Simulation summary

## C49 Si2Ti in Cmcm, orthorhombic, isolated Mn solute atom
GGA-PBEsol results
heat of solution of Mn on Ti's site: 0.12 eV
heat of solution of Mn on Ti's site at saturation: 1.57 eV
change of volume by one atom of Mn on Ti's site: -3.7 Å³